Simulation summary

Task: estimate the r²SCAN result for MgMnNiRh [F-43m].
Answer: wavelength (dip in reflectance) 420 nm and reflectance (dip in reflectance) 42 %